Nb₂Ir₃Co₃ (P6̄m2, #187), fixed Mo₂Ir₃Co₃ cell / PBEsol / magnetization M: 0.0 μ_B/atom
rhombohedral lanthanum gallate (R3̄c, #167), shear strain of +1.8% between the [0001] and [11̄00] directions / OFR2 (remark: doubtful) / harmonic mean of the directional hole effective masses: 1.411 m0
ScAlN₂ (R3̄m, #166) / PBEsol (remark: without LO-TO splitting) / ω_max(Γ): 681 cm⁻¹
RbTlCu₂H₄ (F4̄3m, #216) / r2SCAN / V/N: 14 Å^3/atom
α-bismuth(III) oxide, uniaxial strain ε = +2% along [100] / r2SCAN / harmonic mean of the directional hole effective masses: 1.183 m0 / E_strained − E_unstrained: 1.255 meV atom⁻¹ / σ (uniaxial, tension positive): 1.270 GPa
zinc telluride (ZnTe) (P6₃/mmc, #194) / HSE06 / electronic density of states near the Fermi level (within about 0.2 eV): 0.200 states/eV per atom / mean Fermi velocity ⟨vF⟩: 5.304 10⁵ m/s
KScTe₂ (P6₃/mmc, #194) / HSE06 / calculated minimum direct band gap: 2.280 eV / harmonic mean of the directional hole effective masses: 0.343 m0
CoAgCu₆ (P2/m, #10) / EAM (force field) / bulk modulus B0: 123 GPa
Ir2CoNiAl4 (P4/mmm) / PBEsol / electronic density of states near the Fermi level (within about 0.2 eV): 0.391 states/eV per atom
Ta₆NbWC₄N₄ (Fmm2, #42), uniaxial strain ε = +2% along [010] / r2SCAN+SOC / electronic density of states near the Fermi level (within about 0.4 eV): 0.424 states/eV per atom
tin(II) telluride (SnTe) (I4₁md, #109) / r2SCAN / crystal density: 6.183 g/cc / mean nearest-neighbor separation: 3.218 Å / a: 4.181 Å / lattice parameter c: 15.13 Å / average Sn-site bond length (6 nearest neighbors): 3.235 Å; vs experiment: SnTe (Fm-3m): density 6.5 g/cm³
CaZrN₂ (I4₁/amd, #141) / HSE06 / calculated Eg: 0.9 eV
Sn₄CdSe₂Te₃ (R3m, #160) / WC / calculated Eg: 0.2 eV
LuZr₄TiGe₄ (P4/m, #83) / rMS-RPBEl (remark: doubtful: it includes the strain energy of another functional's geometry) / ΔEf: -0.8 eV/atom
BaSn₇P₁₀ (P1, #1) / r2SCAN / calculated Eg: 1.1 eV
MgZrTe₂ (P6₃/mmc, #194) / PBEsol (remark: doubtful: the gap is so narrow that the bands may be inverted) / conduction-band effective mass: 0.60 m0